Computed values

| crystal | symmetry | system | measured | method | remark | result |
|---|---|---|---|---|---|---|
| RbNaBa2P2 | P-4m2 | - | - | HSE | - | calculated bandgap 1.51 eV |
| Sr₂MnO₃ | C2/c | biaxial ε∥ = +2%, (001) plane | - | r²SCAN | not the ground state | d_max from Sr to its first coordination shell 2.811 Å; perpendicular strain ε⊥ along the (001) normal -1.569 % |
| Ge2H6O2S | Cmcm | - | - | HSE06+D3 | - | V/N 14.4 Å³/atom |
| Pd₃Ni₃Ag₂AuIn₆ | R3 | - | - | r2SCAN+rVV10 | - | formation energy from the elements -0.26 eV per atom |
| CuS₂C₂O₆F₆ | P-1 | uniaxially strained by -0.5% along [010] | - | HSE06+D3(BJ) | - | net spin moment 0.06 μB/atom |
| Pd₂Se₃ | Cmcm | - | - | r2SCAN+rVV10 | - | strong-absorption onset (α = 10 μm⁻¹) 1.267 eV; optical reflectance for 589 nm light 45.65 %; real refractive index (589 nm) 3.837; optical constant k at λ = 589 nm 2.200; real refractive index (193 nm) 1.622; optical constant k at λ = 193 nm 1.536 |
| KSiN5O2 | P21/c | - | - | GGA-PBEsol | - | formation energy from the elements -0.42 eV per atom |
| 2H-WS2 | P63/mmc | - | band gap 1.4 eV (indirect, bulk) | DD-r2SCANH | - | calculated bandgap 1.66 eV |
| Mg₃LiAg₂ | P4/mmm | - | - | PET-OMat-S (machine-learned potential) | - | V/N 18.9 Å³/atom |
| HgInAsSe | R3m | - | - | RPA@r2SCAN | - | formation energy from the elements -0.28 eV per atom |
| In₂GaPAs₂ | Pm | - | - | HSE | - | calculated smallest direct gap 0.633 eV; median energy of optical transitions 4.488 eV |
| PbMoO₄ (lead molybdate) | I4₁/a | external pressure of 16 GPa | - | LDA | - | me* 0.86 m₀ |
| TaCuTe₅ | Cmcm | - | - | rVV10 | - | V/N 28.7 Å³/atom |
| MgZnSSe | P2/m | external pressure of 6 GPa | - | r²SCAN | - | electronic density of states near the Fermi level (within about 0.2 eV) 0.114 states/eV per atom |
| IrCu₃Al₄ | Cmmm | - | - | GGA-PBEsol | - | V/N 13.0 Å³/atom |
| Pb₂MgSe₃ | Immm | - | - | HSE | - | lattice parameter along the a axis 4.144 Å; lattice parameter b 6.039 Å; c lattice constant 12.70 Å; theoretical density 7.059 g/cm^3; average nearest-neighbor distance ⟨dNN⟩ 2.868 Å; minimum first-shell distance around Se 2.765 Å |
| C14H12CoN2O10 | P-1 | - | - | LDA+U | doubtful: the run may have ended in a false, metastable or unconverged electronic or spin state | maximum spin magnetic moment on a single atom 0.927 μB |
| Te (tellurium) | C2/c | - | Te (P3121): electron mass 0.08 m_e (density-of-states) | r2SCAN+D3(BJ) | - | me* 0.61 m₀ |
| γ-silicon nitride | Fd-3m | biaxial ε∥ = +1.5%, (111) plane | unstrained Si3N4 (phase not stated): refractive index 2.1 (crystalline) | DD-RSH-CAM | - | strong-absorption onset (α = 10 μm⁻¹) 7.582 eV; optical reflectance for 589 nm light 13.00 %; real refractive index (589 nm) 2.127; optical constant k at λ = 589 nm 0.000; real refractive index (193 nm) 2.467; optical constant k at λ = 193 nm 0.021 |
| PbSnZnSe₃ | I4mm | external pressure of 4 GPa | - | r2SCAN+rVV10 | - | V/N 23.8 Å³/atom |
| Sr₂Ca₂Sb₂S | I4/mmm | - | - | r²SCAN | - | V/N 33.1 Å³/atom |
| Mo₂Ru | P-3m1 | - | - | vdW-DF | doubtful: it includes the strain energy of another functional's geometry | formation energy from the elements 0.19 eV per atom |
| TlSe-type thallium indium ditelluride | - | biaxial ε∥ = -3%, (100) plane | - | GGA-PBEsol | - | strain energy Es 10.57 meV per atom; average in-plane stress (tensile positive) -1.826 GPa |
| MgSc₂SiN₄ | I-42m | lattice fixed to that of MgGa₂SiN₄ | - | SevenNet-0 (machine-learned potential) | - | bulk modulus B 225 GPa |